Computed values

## Σ65 (740)[001] symmetric tilt grain boundary in fcc Ir
DFT-r2SCAN results
remark: this method missed its lab check
grain boundary energy: 1.933 J/m^2
area-normalised excess volume: 0.40 angstrom